DFT-HSE06 gives TaRu$_{5}$Al$_{4}$ (space group P4/mmm) a wavenumber of the lowest-lying optical phonon at the Brillouin zone centre (negative if imaginary) of 69.67 1/cm. DFT (LDA) gives ZrTiAg (space group I4mm) (+2% uniaxial strain along [100]) a density of states N(E) averaged over approximately E$_{F}$ ± 0.2 eV of 0.704 states/eV per atom and an avg. Fermi velocity v$_{F}$ of 3.189 10⁵ m/s. PET-OMat-S (machine-learned potential) predicts that Sc$_{3}$CoPt$_{2}$ (space group P4/mmm) has a max. Γ phonon freq. (computed cell) of 273.9 1/cm. rVV10 gives In$_{4}$Bi$_{3}$SbS$_{4}$ (space group P1) a theoretical bandgap of 0.41 eV. DFT-HSE06 predicts that Sc$_{3}$GeTe$_{2}$ (space group Immm) (at the lattice parameters of Sc$_{3}$SiTe$_{2}$) (remark: without LO-TO splitting) has a highest optical phonon frequency at Γ of 254 1/cm. DFT-r2SCAN gives CuCd (space group Pnma) (at the lattice parameters of PdCd) (remark: without LO-TO splitting) a highest optical phonon frequency at Γ of 157 1/cm. HSE06+D3 predicts that Zr$_{3}$S$_{2}$Se$_{4}$ (space group R3) (remark: without LO-TO splitting) has a highest optical phonon frequency at Γ of 313 1/cm. EAM (force field) predicts that TiNiCu (space group Cmcm) (remark: doubtful: it relaxed to a cell whose proportions differ from the given one's by over 8%) has a cell volume per atom of 13.5 A^3/atom. DFT-PBEsol gives Al5P4As (space group I-4m2) (-3.6% uniaxial strain along [100]) (remark: without LO-TO splitting) a highest optical phonon frequency at Γ of 481 1/cm. rMS-RPBEl gives ordered ZrSe$_{1.5}$Te$_{0.5}$ (space group P$\bar{6}$m2) (remark: doubtful: it includes the strain energy of another functional's geometry) a ΔH$_{f}$ of -1.07 eV/atom. DFT-PBEsol gives ZnZrIrNi (space group F$\bar{4}$3m) (at the lattice parameters of MgZrIrNi) (remark: doubtful) a net magnetic moment μ of 0.00 Bohr magnetons per atom. HSEsol+SOC gives purple plague (gold dialuminide) (space group Fm$\bar{3}$m) (under biaxial strain of -1% in the (111) plane) a wavenumber of the lowest-lying optical phonon at the Brillouin zone centre (negative if imaginary) of 239.5 1/cm. PBEsol+SOC predicts that Ir$_{2}$Au (space group Fd$\bar{3}$m) (at the lattice parameters of Ni$_{2}$Au) has a density of states N(E) averaged over approximately E$_{F}$ ± 0.2 eV of 1.017 states/eV per atom. DFT-r2SCAN gives Zn$_{3}$Si (space group Cmmm) a ΔH$_{f}$ of 0.22 eV/atom. DFT-PBEsol predicts that Pt$_{4}$Al$_{7}$Sn (space group P$\bar{4}$3m) (remark: doubtful) has a density of states N(E) averaged over approximately E$_{F}$ ± 0.4 eV of 0.371 states/eV per atom. rVV10 predicts that ordered GaSe$_{0.75}$S$_{0.25}$ (space group P6$_{3}$mc) has a conduction-band effective mass of 0.10 m₀. DFT-r2SCAN predicts that YLaAgCu (space group F$\bar{4}$3m) has a cell volume per atom of 24.4 A^3/atom. GFN1-xTB (tight binding) gives In$_{2}$GaAl$_{2}$P$_{5}$ (space group I$\bar{4}$m2) (strained +0.75% in shear between [110] and [001]) an E$_{strained}$ − E$_{unstrained}$ of 0.162 meV per atom and a shear component of the stress tensor of 0.299 GPa. DFT-HSE06 predicts that In$_{3}$BN$_{3}$P (space group P3m1) (under biaxial strain of -1% in the (11$\bar{2}$0) plane) has a theoretical E$_{g}$ (direct) of 0.188 eV, an E$_{strained}$ − E$_{unstrained}$ of 2.967 meV per atom and an avg. in-plane stress (+ = tension) of -3.166 GPa. DFT-r2SCAN gives Tl$_{3}$BiTe$_{4}$ (space group I4/mmm) a density of states N(E) averaged over approximately E$_{F}$ ± 0.2 eV of 0.477 states/eV per atom. DFT-HSE06 gives Sr2Ag (space group I4/mmm) (on the lattice of Ba2Ag) a theoretical bandgap of 0.00 eV. rMS-RPBEl predicts that NbRhPtAg (space group I$\bar{4}$m2) has a density of states N(E) averaged over approximately E$_{F}$ ± 0.2 eV of 0.410 states/eV per atom and an avg. Fermi velocity v$_{F}$ of 5.755 10⁵ m/s. spline MEAM (force field) gives bcc molybdenum (uniaxial strain ∥ [110]: -0.5%) an E$_{strained}$ − E$_{unstrained}$ of 0.339 meV per atom and a σ$_{uniaxial}$ (tensile > 0) of -1.369 GPa. OFR2 gives TiRh$_{2}$Al$_{3}$ (space group P4/mmm) a density of states N(E) averaged over approximately E$_{F}$ ± 0.2 eV of 0.419 states/eV per atom.